DFT results

| Formula | Space group | System | Theory | Remark | Result |
|---|---|---|---|---|---|
| diamond cubic Si | Fd-3m | vacancy of Si next to interstitial Li, charge +1, spin 1, about Cs symmetry, nucleus: Si with 3 Si at 2.32 to 2.36 Å and 1 Li at 2.54 Å, 4.26 Å from the atom with the most spin | r2SCAN on HSE06 geometries | - | integrated spin magnetization in the atom's Voronoi volume 0.322 electrons |
| 4H-SiC | - | Tiᵢ, 4H polytype, charge +2, spin 1, about C3v symmetry, nucleus: Si with 4 C at 1.78 to 2.05 Å and 1 Ti at 2.22 Å, 2.22 Å from the atom with the most spin, mean of 3 alike | PBEsol on HSE06 geometries | - | integrated spin magnetization in the atom's Voronoi volume 0.057 electrons |
| β-Si₃N₄ | P6₃/m | Oᵢ, charge -1, spin 1/2, about Cs symmetry, nucleus: Si with 1 O at 1.76 Å and 4 N at 1.77 to 1.92 Å, 1.76 Å from the atom with the most spin | hybrid DFT (HSE06) | this charge is never the stable one | integrated spin magnetization in the atom's Voronoi volume -0.011 electrons; net s-electron spin within the atom's projector augmented-wave sphere -0.003 electrons; local p-channel spin population (PAW-sphere projection) -0.007 electrons; atomic d spin population ρd (PAW sphere) -0.001 electrons |
| monoclinic HfO₂ | - | Feᵢ, charge +1, spin 3/2, about Ci symmetry, nucleus: Hf with 7 O at 2.04 to 2.24 Å, 3.8 Å from the atom with the most spin, mean of 2 alike | r2SCAN on HSE06 geometries | - | integrated spin magnetization in the atom's Voronoi volume 0.005 electrons |